[PBE0-D3(BJ)//ωB97X-D3(BJ)] gas-phase dissociative ionization e⁻ + Mo(CO)4(SMe2) → Mo(CO)3(SMe2) + CO⁺ + 2 e⁻ (remark: not checked against measurements): thermodynamic energy threshold E_thr at 0 K = 15.73 eV
[B2GP-PLYP-D3(BJ)//ωB97X-D3(BJ)] gas-phase dissociative ionization e⁻ + HfMeCl3 → HfMeCl2 + Cl⁺ + 2 e⁻ (remark: not checked against measurements): thermodynamic energy threshold E_thr at 0 K = 18.34 eV
[r²SCAN-D4//ωB97X-D3(BJ)] gas-phase dissociative ionization e⁻ + Co(allyl)(CO)3 → Co(allyl)(CO)2⁺ + CO + 2 e⁻ (remark: not checked against measurements; the double hybrid and the other functionals disagree): thermodynamic energy threshold E_thr at 0 K = 8.56 eV
[PBE0-D3(BJ)//ωB97X-D3(BJ)] gas-phase dissociative electron attachment e⁻ + BMe2Cl → BMeCl⁻ + CH3 (remark: not checked against measurements): thermodynamic energy threshold E_thr at 0 K = 3.92 eV
[B2GP-PLYP-D3(BJ)//ωB97X-D3(BJ)] gas-phase ion-pair dissociation e⁻ + IrHF3 → IrHF2⁺ + F⁻ + e⁻ (remark: not checked against measurements): thermodynamic energy threshold E_thr at 0 K = 9.83 eV
[PBE0-D3(BJ)//ωB97X-D3(BJ)] the gas-phase ion-pair formation e⁻ + RuCp(SiH3)(CO) → RuCp(SiH3)⁻ + CO⁺ + e⁻ (remark: not checked against measurements; a ground state's spin is unsure): thermodynamic energy threshold E_thr at 0 K = 15.84 eV
[PBE0-D3(BJ)//ωB97X-D3(BJ)] the gas-phase dissociative electron attachment e⁻ + SbHF2 → SbF2⁻ + H (remark: not checked against measurements): thermodynamic energy threshold E_thr at 0 K = 1.26 eV
[B2GP-PLYP-D3(BJ)//ωB97X-D3(BJ)] gas-phase dissociative electron attachment e⁻ + Ta(OEt)2 → Ta(OEt) + OEt⁻ (remark: not checked against measurements; a ground state's spin is unsure; spin-contaminated): thermodynamic energy threshold E_thr at 0 K = 4.03 eV